Simulation summary

Formula	Space group	Theory	Volume magnetization μ0M [T]	DOS spin polarization at EF [%]
Ti12Sb3Te	Pmmm	DFT-r2SCAN	0.39	-21
scandium cobalt arsenide ScCo2As2	P4/nmm	DFT-r2SCAN	0.11	-10